Calculated properties

Crystal  Space group  System  Method  Remark  Surface energy [J/m²]
WGeSi  I4mm, tetragonal  (110) surface, film thickness 6.9 Å  PBE  doubtful: it includes the strain energy of another functional's geometry  1.91
HfMoP  P6̄2m, hexagonal  (101̄0) surface, film thickness 11.9 Å  PET-MAD-S 1.6 (machine-learned potential)  -  2.36
L12 Fe3Pt  Pm-3m  (111) surface, 4.2 Å film  PBEsol  -  2.25
lanthanum aluminum germanide (LaAlGe)  I4₁md, tetragonal  (110) surface, film thickness 7.7 Å  PBEsol  -  1.17
SnPbSeTe  P4/nmm, tetragonal  (100) surface, film thickness 8.8 Å  LDA  -  0.44
LiAl₃  I4/mmm, tetragonal  (100) surface, film thickness 10.1 Å  PBE  -  0.90
AgInSTe  R3m, rhombohedral  (112̄0) surface, film thickness 5.9 Å  SevenNet-l3i5 (machine-learned potential)  -  0.34
TiNbO₄  Cmmm, orthorhombic  (100) surface, film thickness 13.2 Å  PBE  doubtful: it includes the strain energy of another functional's geometry  0.45